DFT results

Na3AuO2 (P42/mnm), Mn substituting for Au, 1 in 8 by r2SCANh => computed largest E_g near the Fermi energy 1.810 eV, computed HOMO-LUMO gap 1.810 eV, net spin magnetization integrated over the cell 4 Bohr magnetons, maximum local spin moment 3.938 Bohr magnetons